Q: What does r²SCAN give for C diffusion along the Σ11 (113)[1-10] symmetric tilt grain boundary in fcc Ag (remark: this method missed its lab check)?
A: The solute segregation energy from the preferred site in bulk silver (negative for binding) is -0.31 eV.